DFT results

a-Si$_3$N$_4$ with an areal density of 4.3 per nm² for NH$_2$ and 4.3 per nm² for NH, reaction N-H* + Ru(EtCp)2 → N-Ru(EtCp)* + EtCpH (Ru(EtCp)2 = bis(ethylcyclopentadienyl)ruthenium) at a full inhibitor layer of 1,2-ethanedithiol (bound by ethanedithiol + NH2* → C2H5S2* + NH3; 3.4 per nm²), 1.16 nm² cell, gas at 10 Pa / transition-state theory on HSE06-D3(BJ)//r2SCAN+rVV10 (remark: not checked against measurements; an unconfirmed saddle; crowded by its periodic images; its edge-sharing tetrahedra may be unusually reactive; one patch of a glass that a learned potential made; the reference layer relaxed to a lower form; the slab has a lower form; with estimated vibrations) / base-10 logarithm of the unimolecular rate constant from the adsorbed state in s⁻¹ at 250 °C -21.6
hydroxylated (0001) face of hexagonal wurtzite ZnO with OH in bridging positions at 5.6 groups per nm², reaction O-H* + Hf(NMe2)4 → O-Hf(NMe2)3* + HNMe2 (Hf(NMe2)4 = tetrakis(dimethylamido)hafnium) at a full inhibitor layer of (dimethylamino)trimethylsilane (bound by SiMe3(NMe2) + H* → SiC3H9* + C2H7N; 2.8 per nm²), 1.44 nm² cell / HSE06-D3(BJ)//r2SCAN+rVV10 (remark: not checked against measurements; the polar slab has an unscreened field) / transition-state energy referenced to the reactants at infinite separation 2.45 eV / barrier height measured from the adsorbed state 3.06 eV / ΔE$_{TS}$ = E$_{TS}$(with inhibitor) − E$_{TS}$(without inhibitor), best site on each surface 5.52 eV / adsorbed-product state energy with respect to the isolated reactants 1.65 eV / ΔE$_r$ for non-interacting reactants going to non-interacting products 0.84 eV
bare W(110), reaction W(CO)6 → W(CO)5* + CO* at a full inhibitor layer of (dimethylamino)trimethylsilane (bound by SiMe3(NMe2) → SiC5H14N* + ½ H2; 2.0 per nm²), 1.48 nm² cell, gas at 10 Pa / transition-state theory on r2SCAN+rVV10 (remark: not checked against measurements; a structure isn't fully relaxed; from a constrained structure, not a true saddle; the inhibitors move aside, over an unknown barrier; the top is only an upper limit; the top may be a constrained point on the way into the layer; with estimated vibrations) / lg(A/s⁻¹) for the forward reaction of the adsorbed reactant, T = 250 °C 9.1
amorphous HfO$_2$ film surface with an areal OH density of 6.7/nm², reaction [C6H6N]* + Hf(OiPr)4 → OiPr* + [C6H6N]Hf(OiPr)3 (Hf(OiPr)4 = tetraisopropoxohafnium) at a full inhibitor layer of aniline (bound by aniline + OH* → C6H6N* + H2O; 4.2 per nm²), 1.19 nm² cell / rev-vdW-DF2//r2SCAN+rVV10 (remark: not checked against measurements; from a constrained structure, not a true saddle; one patch of a glass that a learned potential made) / transition-state energy referenced to the reactants at infinite separation 0.97 eV
bare TiN(100), reaction Mo(CO)6 → Mo(CO)5* + CO* at a full inhibitor layer of butanethiol (bound by BuSH → C4H9S* + ½ H2; 5.6 per nm²), 1.78 nm² cell, gas at 10 Pa / transition-state theory on r2SCAN+rVV10 (remark: not checked against measurements; from a constrained structure, not a true saddle; its electronic state is in doubt; the reference layer relaxed to a lower form; with estimated vibrations) / lg(A/s⁻¹) for the forward reaction of the adsorbed reactant, T = 250 °C 10.6 / base-10 logarithm of the unimolecular rate constant from the adsorbed state in s⁻¹ at 250 °C -37.6
amorphous Al$_2$O$_3$ film surface with an areal OH density of 7.2/nm², reaction Ru(dmpd)2 → Ru(dmpd)* + dmpd* (Ru(dmpd)2 = bis(2,4-dimethylpentadienyl)ruthenium), 2.22 nm² cell / rev-vdW-DF2//r2SCAN+rVV10 (remark: not checked against measurements; one patch of a glass that a learned potential made; other bonds change too; the slab has a lower form) / ΔE$_r$ for forming the adsorbed products from the non-interacting reactants, with the surface annealed 1.36 eV
amorphous TiO$_2$ with 4.1 OH per nm², carrying the product of O-H* + MoOCl$_4$ → O-MoOCl$_3$* + HCl, H2 adsorbed, 1.46 nm² cell / transition-state theory on ωB97M-V//r2SCAN+rVV10 (remark: not checked against measurements; one patch of a glass that a learned potential made) / 150 °C rate constant for desorption as the intact molecule, as log10(k/s⁻¹) 12.6 / 250 °C rate constant for desorption as the intact molecule, as log10(k/s⁻¹) 12.6 / 350 °C rate constant for desorption as the intact molecule, as log10(k/s⁻¹) 12.6 / 450 °C rate constant for desorption as the intact molecule, as log10(k/s⁻¹) 12.5
pristine Rh(111), tetrakis(dimethylamido)hafnium adsorbed on a full inhibitor layer of (dimethylamino)trimethylsilane (bound by SiMe3(NMe2) → SiC5H14N* + ½ H2; 2.0 per nm²), 0.99 nm² cell / r2SCAN+rVV10 (remark: r2SCAN+rVV10's magnetism here may be an artefact) / shortest distance from the molecule's H to the surface's Rh 2.97 Å / vertical distance of the precursor's Hf above the undisturbed layer's highest heavy atom 1.5 Å / Q$_{Bader}$(adsorbate) -0.02 e
pristine Ru(0001), reaction SiC4H10* + SiC4H9* + H* → Si2C4H11* + C4H9* at a full inhibitor layer of butylsilane (bound by SiH3(nBu) → SiC4H10* + H2; 6.3 per nm²), 1.57 nm² cell / r2SCAN+rVV10 / d$_{TS}$(Si–C) of the bond cleaved in the reaction 2.48 Å / minimum possible magnitude of the transition state's imaginary frequency 345 1/cm / zero-point vibrational energy correction to the reaction barrier -0.07 eV
hydroxylated rutile-type SnO$_2$(110) with 4.7 μ1-OH and 4.7 μ2-OH per nm², reaction O-H* + MoCl5 → O-MoCl4* + HCl at a full inhibitor layer of (dimethylamino)trimethylsilane (bound by SiMe3(NMe2) + H* → SiC3H9* + C2H7N; 2.3 per nm²), less one molecule per cell,, 1.29 nm² cell, gas at 10 Pa / transition-state theory on rev-vdW-DF2//r2SCAN+rVV10 (remark: not checked against measurements; sensitive to the slab's thickness; with estimated vibrations) / log10 of the net rate per site in s⁻¹ at 250 °C, ignoring competing reactions 2.6 / log10 of the net rate per site in s⁻¹ at 400 °C, ignoring competing reactions 1.9 / log10 of the net rate per site in s⁻¹ at 550 °C, ignoring competing reactions 1.5
bare (001) face of TiSi$_2$ in the C54 structure (Strukturbericht notation), reaction Hf(MeCp)2Me(OMe) → Hf(MeCp)2(OMe)* + Me* (Hf(MeCp)2Me(OMe) = methoxo(methyl)bis(methylcyclopentadienyl)hafnium), 1.57 nm² cell, gas at 10 Pa / transition-state theory on optB88-vdW//r2SCAN+rVV10 (remark: r2SCAN+rVV10 missed its lab check on sticking probabilities; a lower, reacted state exists; its electronic state is in doubt; other bonds change too; the product can fall back, so it assumes a further step that takes 1 s; the saddle may be that of another motion; the slab has a lower form; with estimated vibrations) / log10 of the net rate per site in s⁻¹ at 150 °C, ignoring competing reactions 4.1 / log10 of the net rate per site in s⁻¹ at 250 °C, ignoring competing reactions 4.1 / log10 of the net rate per site in s⁻¹ at 350 °C, ignoring competing reactions 3.9 / log10 of the net rate per site in s⁻¹ at 450 °C, ignoring competing reactions 1.7
amorphous MoO3 with 4.1 OH per nm² (a model of molybdenum's native oxide), reaction Ru(EtCp)2 → C14H17Ru* + H* (by C-H scission; Ru(EtCp)2 = bis(ethylcyclopentadienyl)ruthenium) at a full inhibitor layer of pyridine (bound by pyridine → C5H4N* + H*; 2.0 per nm²), 1.46 nm² cell / optB88-vdW//r2SCAN+rVV10 (remark: not checked against measurements; a higher saddle may lie on the way; a structure isn't fully relaxed; from a constrained structure, not a true saddle; its electronic state is in doubt; one patch of a glass that a learned potential made) / transition-state energy referenced to the reactants at infinite separation 2.38 eV / barrier height measured from the adsorbed state 3.72 eV / ΔE$_{TS}$ = E$_{TS}$(with inhibitor) − E$_{TS}$(without inhibitor), best site on each surface 2.51 eV
amorphous SiO$_2$ with 4.1 × 10¹⁴ F atoms/cm², (1-ethyl-1,4-cyclohexadiene)(ethylbenzene)ruthenium adsorbed, 1.45 nm² cell / r2SCAN+rVV10 (remark: crowded by its periodic images; one patch of a glass that a learned potential made; the slab has a lower form) / shortest distance from the molecule's H to the surface's F 2.50 Å / Q$_{Bader}$(adsorbate) 0.05 e
Si(100)-(2×1), with one H on each dimer atom, reaction Si-H* + Mo(NtBu)2(NMe2)2 → Si-NMe2* + MoH(NtBu)2(NMe2) (Mo(NtBu)2(NMe2)2 = bis(tert-butylimido)bis(dimethylamido)molybdenum), 2.36 nm² cell / r2SCAN+rVV10 (remark: this method missed its lab check on barriers; a lower path may exist) / barrier height measured from the adsorbed state 0.87 eV / transition-state energy referenced to the reactants at infinite separation 0.19 eV
clean c-TaN(100), distorted, reaction Ru(EtCp)2 → Ru(EtCp)* + EtCp* (Ru(EtCp)2 = bis(ethylcyclopentadienyl)ruthenium), 1.54 nm² cell / RPBE//r2SCAN+rVV10 (remark: not checked against measurements; a structure isn't fully relaxed; its electronic state is in doubt; the ideal slab's distortion is peculiar to this cell) / ΔE$_r$ for forming the adsorbed products from the non-interacting reactants, with the surface annealed 0.31 eV
native cobalt oxide, modelled as wurtzite CoO(0001) with 5.7 bridging OH/nm², reaction O-[C6H11]* + MoCl5 → O-MoCl4* + [C6H11]Cl* at a full inhibitor layer of 3-hexyne (bound by hexyne + H* → C6H11*; 2.8 per nm²), less one molecule per cell,, 1.40 nm² cell / r2SCAN+rVV10 (remark: an unconfirmed saddle; its electronic state is in doubt) / Bader partial charge on the reacting O atom in the transition-state structure -1.01 e / Bader partial charge on the reacting C atom in the transition-state structure 0.15 e / Bader partial charge on the reacting Mo atom in the transition-state structure 1.95 e / Bader partial charge on the reacting Cl atom in the transition-state structure -0.30 e
pristine Cu(111), reaction [C4H9S]* + Co(CO)3(NO) → [C4H9S]Co(CO)2(NO)* + CO at a full inhibitor layer of butanethiol (bound by BuSH → C4H9S* + ½ H2; 6.1 per nm²), 1.48 nm² cell / rev-vdW-DF2//r2SCAN+rVV10 (remark: not checked against measurements; from a constrained structure, not a true saddle) / transition-state energy referenced to the reactants at infinite separation 3.55 eV / barrier height measured from the adsorbed state 3.84 eV
amorphous Ta2O5 with 4.7 OH per nm², reaction O-H* + MoCl5 → O-MoCl4* + HCl at a full inhibitor layer of trimethoxy(propyl)silane (bound by Si(nPr)(OMe)3 + H* → SiC5H13O2* + CH4O; 1.6 per nm²), 1.27 nm² cell, gas at 10 Pa / transition-state theory on optB88-vdW//r2SCAN+rVV10 (remark: not checked against measurements; one patch of a glass that a learned potential made; the slab has a lower form; with estimated vibrations) / Arrhenius activation energy of the surface reaction starting from the adsorbed state at 400 °C 1.25 eV / base-10 logarithm of the unimolecular rate constant from the adsorbed state in s⁻¹ at 400 °C 3.9 / log10 of the fraction of impinging molecules that react at 400 °C -4.3
hydroxylated hexagonal La$_2$O$_3$(0001) (10.0 OH/nm²), reaction Ru(tmm)(CO)3 → RuC7H6O3* (in which the surface's O-H bond parts; Ru(tmm)(CO)3 = tricarbonyl(trimethylenemethane)ruthenium) at a full inhibitor layer of aniline (bound by aniline + OH* → C6H6N* + H2O; 3.3 per nm²), less one molecule per cell,, 1.20 nm² cell, gas at 10 Pa / transition-state theory on HSE06-D3(BJ)//r2SCAN+rVV10 (remark: not checked against measurements; the slab has a lower form; the surface has many forms, and lower ones may exist; with estimated vibrations) / Arrhenius activation energy of the surface reaction starting from the adsorbed state at 250 °C 1.01 eV / base-10 logarithm of the unimolecular rate constant from the adsorbed state in s⁻¹ at 250 °C 2.7 / base-10 logarithm of the per-site forward rate in s⁻¹ at 250 °C, assuming no reverse reaction -3.4
AlN(0001), with NH2 on three in four of the top Al atoms and NH3 on the rest, carrying the product of Ru(PhEt)(Et-chd) → Ru(PhEt)* + Et-chd, reaction Ru(PhEt)* + H2 → Ru(H2)* + PhEt (with the co-reactant's H-H bond parted), 1.00 nm² cell, gas at 10 Pa / transition-state theory on optB88-vdW//r2SCAN+rVV10 (remark: not checked against measurements; a higher saddle may lie on the way; a lower path may exist; includes a rearrangement of the surface; the polar slab has an unscreened field; the precursor's own reaction is doubtful) / log10 of the net rate per site in s⁻¹ at 150 °C, ignoring competing reactions -4.9 / log10 of the net rate per site in s⁻¹ at 250 °C, ignoring competing reactions -3.2 / log10 of the net rate per site in s⁻¹ at 350 °C, ignoring competing reactions -2.0 / log10 of the net rate per site in s⁻¹ at 450 °C, ignoring competing reactions -1.1
pristine Mo(110), reaction MoO2Cl2 → MoO2Cl* + Cl* at a full inhibitor layer of benzenethiol (bound by PhSH → C6H5S* + ½ H2; 2.0 per nm²), 1.54 nm² cell / r2SCAN+rVV10 (remark: the inhibitors move aside, over an unknown barrier) / smaller reactive Mo-Cl separation at the transition state 2.47 Å / longer reacting Mo-Cl distance at the transition state 2.82 Å / distance between the two reacting molybdenum atoms at the transition state 2.69 Å
pristine Ta(110), reaction Ru(EtCp)2 → C14H17Ru* + H* (by C-H scission; Ru(EtCp)2 = bis(ethylcyclopentadienyl)ruthenium), 1.23 nm² cell, gas at 10 Pa / transition-state theory on r2SCAN+rVV10 (remark: this method missed its lab check on sticking probabilities; assumes that the H is carried off; the adsorbed molecule has a nearly broken bond; with estimated vibrations) / log10 of the net rate per site in s⁻¹ at 150 °C, ignoring competing reactions 3.5 / log10 of the net rate per site in s⁻¹ at 250 °C, ignoring competing reactions 4.1 / log10 of the net rate per site in s⁻¹ at 350 °C, ignoring competing reactions 4.1 / log10 of the net rate per site in s⁻¹ at 450 °C, ignoring competing reactions 4.1
GaN(0001) with 75% of the surface Ga atoms bearing OH and 25% bearing H$_2$O, reaction O-H* + MoF6 → O-MoF5* + HF, 1.05 nm² cell, gas at 10 Pa / transition-state theory on r2SCAN+rVV10 (remark: this method missed its lab check on sticking probabilities; a higher saddle may lie on the way; includes a surface proton's move; the polar slab has an unscreened field; the slab has a lower form) / log10 of the net rate per site in s⁻¹ at 150 °C, ignoring competing reactions 3.2 / log10 of the net rate per site in s⁻¹ at 250 °C, ignoring competing reactions 4.2 / log10 of the net rate per site in s⁻¹ at 350 °C, ignoring competing reactions 4.2 / log10 of the net rate per site in s⁻¹ at 450 °C, ignoring competing reactions 4.1
Si0.5Ge0.5(100)-(2×1), with one H on each dimer atom, reaction Si-H* + PH2(tBu) → Si-PH(tBu)* + H2 (PH2(tBu) = (tert-butyl)phosphine), 1.22 nm² cell, gas at 10 Pa / transition-state theory on rev-vdW-DF2//r2SCAN+rVV10 (remark: this method missed its lab check on sticking probabilities; one random arrangement of the alloy; with estimated vibrations) / log10 of the net rate per site in s⁻¹ at 150 °C, ignoring competing reactions -16.8 / log10 of the net rate per site in s⁻¹ at 250 °C, ignoring competing reactions -13.6 / log10 of the net rate per site in s⁻¹ at 350 °C, ignoring competing reactions -11.4 / log10 of the net rate per site in s⁻¹ at 450 °C, ignoring competing reactions -9.8